Ga$_{2}$V$_{2}$O$_{7}$ (0 1 0) surface (space group C2/m), 12.8 Å slab by HSE06 -> net moment 0.2 μB per atom
Ir$_{2}$PtGe$_{4}$ (0 0 1) surface (space group C2/m), 11.3 Å slab by SOGGA -> work function 4.7 eV